BiIn₈Pb₂ (C2/m, #12) was studied in r²SCAN, where its crystallographic density Dx equals 8.29 g/cm^3, its cohesive energy Ec equals 2.44 eV per atom and its D(EF) equals 0.47 per eV per atom.
vanadium(V) oxide (V₂O₅) (C2/m, #12) (non-spin-polarized) was studied in r²SCAN+rVV10, where its crystallographic density Dx equals 3.50 g/cm^3 and its cohesive energy Ec equals 5.94 eV per atom. Experimentally, V2O5 (Pmmn) has a cohesive energy of 5.68 eV per atom (atomization enthalpy at 298 K, from measured heats, thermochemical cycle). Experimentally, V2O5 (rhombic, Pmmn) has a density of 3.357 g/cm³ (291 K).
Co₂Cu₂Hf₃Sb₄ (P4̄m2, #115) was studied in r²SCAN, where its crystallographic density Dx equals 9.59 g/cm^3, its energy relative to competing phases equals 14 meV atom⁻¹ and its cohesive energy Ec equals 4.72 eV per atom.
Within r²SCAN, Cs₈Te (I4/m, #87) is found to have a crystallographic density Dx of 2.16 g/cm^3, an energy relative to competing phases of 49 meV atom⁻¹, a cohesive energy Ec of 1.22 eV per atom and a D(EF) of 0.82 per eV per atom.
Within r²SCAN, tungsten(VI) oxide (WO₃) (P2₁/c, #14) is found to have a crystallographic density Dx of 7.13 g/cm^3, an energy relative to competing phases of -47 meV atom⁻¹ and a cohesive energy Ec of 6.43 eV per atom. In the lab, WO3 (triclinic, P-1) shows a density of 7.16 g/cm³ and a cohesive energy of 6.3084 eV per atom (0 K).
Be₂LaN₂ (P4/mbm, #127) was studied in r²SCAN+rVV10, where its crystallographic density Dx equals 5.24 g/cm^3, its energy relative to competing phases equals -19 meV atom⁻¹, its cohesive energy Ec equals 5.62 eV per atom and its D(EF) equals 0.22 per eV per atom.
Within r²SCAN, Ag6SF2 (P-31c) (no spin) is found to have a crystallographic density Dx of 7.87 g/cm^3.
Within r²SCAN+rVV10, Na₅(IO₃)₄F·2H₂O (I4, #79) is found to have a crystallographic density Dx of 3.33 g/cm^3, an energy relative to competing phases of 75 meV atom⁻¹ and a cohesive energy Ec of 3.29 eV per atom.
Within vdW-DF3-opt2, AsGa₃Se₂SiTe (P3m1, #156) is found to have a crystallographic density Dx of 4.85 g/cm^3 and an energy relative to competing phases of 42 meV atom⁻¹.
SrBeAl(BO3)2F (R3) was studied in r²SCAN, where its crystallographic density Dx equals 2.77 g/cm^3, its energy relative to competing phases equals 77 meV atom⁻¹ and its cohesive energy Ec equals 6.35 eV per atom.
Ni₉O₁₄ (P1̄, #2) was studied in r²SCAN+U, where its crystallographic density Dx equals 5.33 g/cm^3 and its energy relative to competing phases equals 63 meV atom⁻¹.
Li7CN2 (P4/mmm) was studied in r²SCAN, where its crystallographic density Dx equals 1.02 g/cm^3, its cohesive energy Ec equals 3.13 eV per atom and its D(EF) equals 0.194 per eV per atom.
C₁₆F₃Li₅ (P321, #150) was studied in r²SCAN, where its crystallographic density Dx equals 2.21 g/cm^3, its energy relative to competing phases equals 26 meV atom⁻¹, its cohesive energy Ec equals 6.30 eV per atom and its D(EF) equals 0.12 per eV per atom.
Within OFR2, L10 FeNi is found to have a crystallographic density Dx of 8.74 g/cm^3 and a D(EF) of 0.57 per eV per atom. Experiment gives FeNi (tetrataenite, P4/mmm) a density of 8.28 g/cm³.
Within GGA-PBEsol, Li₂S₉Zr₇ (P3m1, #156) is found to have a crystallographic density Dx of 5.08 g/cm^3 and a D(EF) of 0.33 per eV per atom.
Bi₂InMg₂ (P3̄m1, #164) was studied in r²SCAN, where its crystallographic density Dx equals 6.42 g/cm^3, its energy relative to competing phases equals 77 meV atom⁻¹, its cohesive energy Ec equals 2.24 eV per atom and its D(EF) equals 0.35 per eV per atom.